N2(ads) → 2 N(ads) on Rh(111) covered with 7.9 NH nm⁻², 1.01 nm² surface supercell | r²SCAN+rVV10//rev-vdW-DF2 (remark: not checked against measurements; the slab's lower magnetic state isn't used) | reaction energy (each species adsorbed separately) 1.57 eV
hydrogenated amorphous silicon carbonitride (SiCN:H) with 39% H (modelled as Si36N22C28H54), reaction Si-CH3 + HBr → Si-Br + CH4 of one molecule with one Si-CH3 bond, at one 1.86 Å bond picked as typical, with the attacked Si bonded to 2 N and 2 C, and the leaving C to 3 H and 1 Si at angles of 110°, 111° and 112° to the bond | PBE0-D3(BJ) on r²SCAN+rVV10 geometries (remark: the same calculation in r2SCAN+rVV10 missed its lab check on reaction energies; the glass is a bond-switching model) | reaction energy (from the free gas and the empty glass, with the by-product removed to the gas, negative if favourable) -1.23 eV
methylated a-SiO2 slab modeling SiOCH, bearing 2.8 Si-CH3 groups and 1.4 OH groups per nm², reaction O-[C4H12NSi]* + Ru(EtCp)(NC4H4) → O-Ru(NC4H4)* + [C4H12NSi]EtCp (Ru(EtCp)(NC4H4) = (ethylcyclopentadienyl)(pyrrolyl)ruthenium) at a full inhibitor layer of bis(dimethylamino)dimethylsilane (bound by SiMe2(NMe2)2 + H* → SiC4H12N* + C2H7N; 0.7 per nm²), 1.45 nm² surface unit cell | optB88-vdW//r²SCAN+rVV10 (remark: not checked against measurements; one patch of a glass that a learned potential made; the slab may have a lower form) | reaction energy (from the separated reactants to the adsorbed products) 2.35 eV | reaction energy (from the separated reactants to the separated products) 3.68 eV
bare Mo(110), reaction MoO2Cl2 → MoO2Cl2* (between the inhibitors) at a full inhibitor layer of C6H6 (bound by C6H6 → C6H5* + ½ H2; 2.6 per nm²), 1.54 nm² cell | r²SCAN+rVV10 (remark: not checked against measurements; the inhibitors move aside, over an unknown barrier) | reaction energy (from the separated reactants to the adsorbed products) -2.18 eV
amorphous Al2O3 with 7.2 OH per 100 Å² of surface, reaction O-H* + Hf(NO3)4 → O-Hf(NO3)3* + HNO3, 1.11 nm² surface unit cell | rev-vdW-DF2//r²SCAN+rVV10 (remark: not checked against measurements; one patch of a glass that a learned potential made; other bonds change too; the slab has a lower form) | reaction energy (from the separated reactants to the adsorbed products) -1.12 eV | reaction energy (from the separated reactants to the separated products) -0.58 eV | desorption energy of the gaseous product 0.54 eV
the reaction Ru(Me-amd)* + H* → Ru* + HMe-amd* on Ru(10-11), HMe-amd: N,N'-dimethylacetamidine, Me-amd: N,N'-dimethylacetamidinate | rev-vdW-DF2 (remark: this method puts whole depositions too far uphill) | reaction energy (each species adsorbed separately) 0.15 eV
splitting of chemisorbed AlFI3 into adsorbed AlI3 and a fluorine adatom on Al-terminated Al3Ti(110) | optB88-vdW//rev-vdW-DF2 (remark: this method puts whole depositions too far uphill) | reaction energy (each species adsorbed separately) -0.34 eV
dissociation step *CH3N(CH3)CHC → *N(CH3)2 + *CHC on the (110) facet of NiAl terminated by both Al and Ni | rev-vdW-DF2 (remark: not checked against measurements) | reaction energy (each species adsorbed separately) 0.55 eV
reaction C2H5* → C2H4* + H* on Si-terminated ZrSi2(021) (axes c < a < b) | r²SCAN+rVV10//rev-vdW-DF2 (remark: not checked against measurements) | reaction energy (each species adsorbed separately) 0.21 eV
Cu(111) (clean surface), reaction RuO4 → RuO3* + O* at a full inhibitor layer of trichloro(propyl)silane (bound by Si(nPr)Cl3 → SiC3H7Cl2* + Cl*; 2.0 per nm²), less one molecule per cell,, 1.48 nm² surface unit cell | rev-vdW-DF2//r²SCAN+rVV10 (remark: not checked against measurements; the inhibitors move aside, over an unknown barrier) | reaction energy (from the separated reactants to the adsorbed products) -2.06 eV
otherwise hydrogen-covered silicon (001)-(2×1) surface with SB steps in the rebonded configuration, reaction AsH2* + H* → AsH* + H2(g) (elimination from an adsorbed fragment; the group's H leaves with the other site's H) at two neighbouring rebonded atoms at a step's foot (Si-AsH2 and Si-H), surface cell area 4.73 nm² | HSE06-D3(BJ)//r²SCAN+rVV10 (remark: not checked against measurements; the path's product lies well above the lowest) | reaction energy (to the adsorbed products, before desorption) 2.03 eV
elementary step CF3C(O)O* + * → CF3CO* + O* on Ir(211) | rev-vdW-DF2 (remark: not checked against measurements) | reaction energy (each species adsorbed separately) -0.18 eV